MgCdZn2S4 [Amm2] | GGA-PBEsol | lowest optical phonon at the zone centre (negative if imaginary) 53.97 cm⁻¹ | mean electronic relative permittivity 5.629 | long-wavelength refractive index (mean over directions) 2.373
WGa2 [Cmcm] | HSE06 (remark: without LO-TO splitting) | highest zone-center phonon frequency 280 cm-1
Ba2FeO2F2 [I4/mmm] | HSE03 | lowest optical phonon at the zone centre (negative if imaginary) 88.14 cm⁻¹
Na2GeBr2Cl2 [Cmmm] | r²SCAN | computed smallest direct gap 3.335 eV
MgCdZn3Te5 [R3m] | PET-MAD-S 1.6 (machine-learned potential) | formation energy -0.68 eV/atom
CuAuGaBO4 [I-4] | HSE06 | lowest optical phonon at the zone centre (negative if imaginary) -36.22 cm⁻¹
TiWMo2Si8 [Pmmm] | r²SCAN | density of states within about 0.4 eV of the Fermi level 0.231 states/eV per atom
ScBrI2 [C2/m], at 1.5 GPa | HSE06+D3 | longest distance from Sc to its first shell of neighbours 2.856 Å | change in volume -9.022 %